Formula & Case & Theory & Remark & Result \\
\hline
hydroxylated α-cristobalite SiO$_{2}$(101) with 4.9 single silanols per nm² & reaction O-Si(nPr)Cl2* + H2O → O-SiCl2(OH)* + C3H8 (co-reactant's ligand exchange; following O-H* + Si(nPr)Cl3 → O-Si(nPr)Cl2* + HCl; the grafted Si is bonded to one O of the surface), 1.63 nm² simulation cell & transition-state theory on r²SCAN+rVV10 & this method missed its lab check on barriers; a higher saddle may lie on the way & log10 of the rate in s⁻¹ per unoccupied site for gas-phase reactant at 1 Torr crossing the barrier at 100 °C -18.0; log10 of the rate in s⁻¹ per unoccupied site for gas-phase reactant at 1 Torr crossing the barrier at 200 °C -13.9; log10 of the rate in s⁻¹ per unoccupied site for gas-phase reactant at 1 Torr crossing the barrier at 300 °C -11.3; log10 of the rate in s⁻¹ per unoccupied site for gas-phase reactant at 1 Torr crossing the barrier at 400 °C -9.4; base-10 logarithm of the rate constant (s⁻¹) at 100 °C, with the adsorbed state as the initial state -16.6; base-10 logarithm of the rate constant (s⁻¹) at 200 °C, with the adsorbed state as the initial state -10.7 \\
fully OH-capped Si(111) (1:1 ratio of OH to top-layer Si) & etch step (*Si)3Si(OH) + HCl(g) → (*Si)3SiCl + H2O(g) (HCl replacing OH), lateral cell size: 1.15 nm² & transition-state theory on HSE06-D3(BJ)//r²SCAN+rVV10 with a CCSD(T) cluster correction & r2SCAN+rVV10 missed its lab check on barriers; a higher saddle may lie on the way; a lower path may exist; the saddle covers only a later part of the step & log10 of the forward rate per vacant site (s⁻¹) from the gas at a reactant partial pressure of 1 Torr and 25 °C -4.5; log10 of the forward rate per vacant site (s⁻¹) from the gas at a reactant partial pressure of 1 Torr and 250 °C -1.8; log10 of the forward rate per vacant site (s⁻¹) from the gas at a reactant partial pressure of 1 Torr and 600 °C -0.3; common logarithm of the barrier-crossing rate coefficient in s⁻¹ from the beginning of the reaction path at 25 °C 1.2; common logarithm of the barrier-crossing rate coefficient in s⁻¹ from the beginning of the reaction path at 250 °C 6.2; common logarithm of the barrier-crossing rate coefficient in s⁻¹ from the beginning of the reaction path at 600 °C 8.9 \\